Calculated properties

We ran r²SCAN on KTbO2 [R-3m] (remark: 4f moments left out) and found that its total magnetic moment per atom is 0.0 μB/atom.
When ErMgF5 [P2_1/m] is calculated with r²SCAN (remark: 4f moments left out), the total magnetic moment per atom is 0.0 μB/atom.
When S2Br [Pban] is calculated with r²SCAN+D4, the total magnetic moment per atom is 0.0 μB/atom.
When Na3MgNbO5 [P-1] is calculated with r²SCAN, the total magnetic moment per atom is 0.0 μB/atom.
When FeCoPt [P-3m1] is calculated with r²SCAN, the total magnetic moment per atom is 1.8 μB/atom.
We ran r²SCAN on YGa2Ge2 [R-3m] and found that its total magnetic moment per atom is 0.0 μB/atom.
We ran r²SCANh on NaBi3O4Cl2 [Amm2] and found that its total magnetic moment per atom is 0.0 μB/atom.
We ran r²SCAN0 on zinc-blende lithium chloride and found that its total magnetic moment per atom is 0.0 μB/atom.
When Cs2GeI4Br2 [Imm2] is calculated with r²SCAN+rVV10, the total magnetic moment per atom is 0.0 μB/atom.
When PbMgBr4 [C2/m] is calculated with r²SCAN+rVV10, the total magnetic moment per atom is 0.0 μB/atom.
We ran PBEsol on Ba3Sr2F10 [R-3m] and found that its total magnetic moment per atom is 0.0 μB/atom.
When DyPd2Si [Pnma] is calculated with r²SCAN (remark: 4f moments left out), the total magnetic moment per atom is 0.0 μB/atom. Measurements on it find a saturation moment per atom of 1.84 μB (Fe3C type).
We ran r²SCAN on LiSrInAs2 [I-4m2] and found that its total magnetic moment per atom is 0.0 μB/atom.
We ran r²SCAN on LiSi [I41/amd] and found that its total magnetic moment per atom is 0.0 μB/atom.
When CsYNiF6 [F-43m] is calculated with r²SCAN+U, the total magnetic moment per atom is 0.0 μB/atom.
We ran r²SCAN+U on zircon-type LuCrO4 and found that its total magnetic moment per atom is 0.2 μB/atom.